DFT results

At the DFT (r2SCAN) level, an O vacancy with added F near the interface of amorphous SiO2 on amorphous InGaZnO4 (0.7 Å into the amorphous InGaZnO4 from interface 2) (remark: one site in one model; a lower structure may be missing; includes a wider rearrangement of the stack; not checked against measurements) shows a binding energy versus interstitial F 3.8 Å into amorphous SiO₂, positive if bound, p-type limit with EF at the a-InGaZnO₄ VBM of 2.22 eV.